Tl$_2$TaTi$_3$C$_2$ (P3m1)
functional: HSE06
elastic stiffness c33: 270.7 GPa
elastic stiffness c44: 94.09 GPa
Poisson's ratio (Hill): 0.223
isotropic aggregate V$_P$: 5.354 km s⁻¹
v$_t$ (polycrystal): 3.197 km s⁻¹
Debye characteristic temperature from elastic data: 425.7 K

AlYCO (R-3m)
functional: r²SCAN
elastic stiffness c33: 290.1 GPa
elastic stiffness c44: 119.0 GPa
Poisson's ratio (Hill): 0.219
isotropic aggregate V$_P$: 8.402 km s⁻¹
v$_t$ (polycrystal): 5.043 km s⁻¹
Debye characteristic temperature from elastic data: 700.1 K

Au$_2$TaNb$_2$ (I4/mmm), keeping the Nb$_2$VAu$_2$ lattice
functional: HSE06
elastic stiffness c33: 319.9 GPa
elastic stiffness c44: 90.03 GPa
Poisson's ratio (Hill): 0.353
isotropic aggregate V$_P$: 4.841 km s⁻¹
v$_t$ (polycrystal): 2.306 km s⁻¹
Debye characteristic temperature from elastic data: 302.4 K

V$_3$Zr (P4/nmm)
functional: r²SCAN
elastic stiffness c33: 197.3 GPa
elastic stiffness c44: 4.80 GPa
Poisson's ratio (Hill): 0.429
isotropic aggregate V$_P$: 5.035 km s⁻¹
v$_t$ (polycrystal): 1.780 km s⁻¹
Debye characteristic temperature from elastic data: 239.5 K

InMo$_6$Si (P4/mmm)
functional: r²SCAN
elastic stiffness c33: 290.2 GPa
elastic stiffness c44: 115.5 GPa
Poisson's ratio (Hill): 0.369
isotropic aggregate V$_P$: 5.790 km s⁻¹
v$_t$ (polycrystal): 2.640 km s⁻¹
Debye characteristic temperature from elastic data: 354.1 K

InNi$_2$PdSb (P3m1)
functional: HSE06
elastic stiffness c33: 207.1 GPa
elastic stiffness c44: 48.00 GPa
Poisson's ratio (Hill): 0.350
isotropic aggregate V$_P$: 4.518 km s⁻¹
v$_t$ (polycrystal): 2.172 km s⁻¹
Debye characteristic temperature from elastic data: 286.9 K

In$_2$RuZr$_6$ (P-62m)
functional: PBEsol
elastic stiffness c33: 159.6 GPa
elastic stiffness c44: 47.65 GPa
Poisson's ratio (Hill): 0.325
isotropic aggregate V$_P$: 4.692 km s⁻¹
v$_t$ (polycrystal): 2.387 km s⁻¹
Debye characteristic temperature from elastic data: 287.8 K

rhombohedral NbKO$_3$ (R3m)
functional: vdW-DF-cx
elastic stiffness c33: 237.1 GPa
elastic stiffness c44: 37.43 GPa
Poisson's ratio (Hill): 0.335
isotropic aggregate V$_P$: 6.699 km s⁻¹
v$_t$ (polycrystal): 3.334 km s⁻¹
Debye characteristic temperature from elastic data: 471.4 K

LiCu$_2$Sc$_3$ (P4/mmm), keeping the Sc$_3$Cu$_2$Zn lattice
functional: r²SCAN
elastic stiffness c33: 85.48 GPa
elastic stiffness c44: 40.62 GPa
Poisson's ratio (Hill): 0.305
isotropic aggregate V$_P$: 5.284 km s⁻¹
v$_t$ (polycrystal): 2.800 km s⁻¹
Debye characteristic temperature from elastic data: 359.2 K

CoGe$_2$ (I4/mcm)
functional: r²SCAN
elastic stiffness c33: 273.7 GPa
elastic stiffness c44: 49.83 GPa
Poisson's ratio (Hill): 0.283
isotropic aggregate V$_P$: 5.538 km s⁻¹
v$_t$ (polycrystal): 3.048 km s⁻¹
Debye characteristic temperature from elastic data: 423.0 K

Mo3Al4 (I4/mmm), on the lattice of Fe3Al4
functional: PBEsol
elastic stiffness c33: 480.3 GPa
elastic stiffness c44: 194.3 GPa
Poisson's ratio (Hill): 0.348

IrVGe (P-42m), keeping the TaIrGe lattice
functional: PBEsol
elastic stiffness c33: 170.4 GPa
elastic stiffness c44: 63.00 GPa
Poisson's ratio (Hill): 0.288
isotropic aggregate V$_P$: 4.459 km s⁻¹
v$_t$ (polycrystal): 2.434 km s⁻¹
Debye characteristic temperature from elastic data: 308.1 K

Li2Lu2Pd2SiGe (R3m)
functional: PBEsol
elastic stiffness c33: 200.1 GPa
elastic stiffness c44: 41.46 GPa
Poisson's ratio (Hill): 0.304
isotropic aggregate V$_P$: 4.376 km s⁻¹
v$_t$ (polycrystal): 2.320 km s⁻¹
Debye characteristic temperature from elastic data: 307.8 K

Al$_5$Ag$_2$Ti (I4/mmm), keeping the TiCo$_2$Al$_5$ lattice
functional: HSE06
elastic stiffness c33: 255.5 GPa
elastic stiffness c44: 139.1 GPa
Poisson's ratio (Hill): 0.334
isotropic aggregate V$_P$: 7.347 km s⁻¹
v$_t$ (polycrystal): 3.668 km s⁻¹
Debye characteristic temperature from elastic data: 515.2 K

Pb$_2$CaS$_3$ (P-3m1), keeping the CaSn$_2$S$_3$ lattice
functional: r²SCAN
elastic stiffness c33: 106.0 GPa
elastic stiffness c44: 56.46 GPa
Poisson's ratio (Hill): 0.280
isotropic aggregate V$_P$: 4.403 km s⁻¹
v$_t$ (polycrystal): 2.433 km s⁻¹
Debye characteristic temperature from elastic data: 278.2 K

Hf2Co2Ag (P4/mbm)
functional: r²SCAN
elastic stiffness c33: 233.7 GPa
elastic stiffness c44: 72.12 GPa
Poisson's ratio (Hill): 0.321
isotropic aggregate V$_P$: 4.435 km s⁻¹
v$_t$ (polycrystal): 2.279 km s⁻¹
Debye characteristic temperature from elastic data: 302.8 K